DFT results

According to r2SCAN+rVV10, rubidium fluoride in #160 has a net moment of 0.00 μB per atom.
According to r²SCAN, GdPd2Pb in Fm-3m has a shear modulus of 17.1 GPa and a Young's modulus of 49 GPa.
At the r2SCAN+U level, MnNaO7P2 in #5 shows a net moment of 0.00 μB per atom.
According to G0W0@r2SCAN, Cs2PbO3 in Cmcm has a calculated excess of the least direct gap over the band gap by G0W0, before the exciton of 0.06 eV.
According to r2SCAN+U+V (U and V by linear response), AgCrF6Li in #15 (element: Cr) has a largest moment of an atom by r2SCAN+U+V of 2.36 μB.
Measurements on BaAl2O4 (P63) find a band gap of 5.8 eV (approximate). At the G0W0 with spin-orbit coupling level, paraelectric barium aluminate shows a calculated band gap of 6.73 eV.
According to r²SCAN, Rb2TlInH4 in C2/m has a calculated band gap of 0.65 eV.
According to r2SCAN+U, Cl8MnNa2Ni2 in #12 has a density of 2.84 g/cm³ and an energy above competing phases of 20 meV/atom.
According to r²SCAN, NpOs2Si2 in #139 has a largest atomic moment of 3.59 μB and a size of the spin polarisation at Fermi level of 6 %.
According to r2SCAN+U, Ba2FeO4 in #64 has a lead of parallel spins over the best other order of 1 meV per magnetic atom.
According to r2SCAN+rVV10, BiCaS4Sr in #2 has a density of 4.41 g/cm³ and a cohesive energy of 4.24 eV/atom.
According to r2SCAN+rVV10, Li2MgZrO4 in I-4m2 has a net moment of 0.00 μB per atom.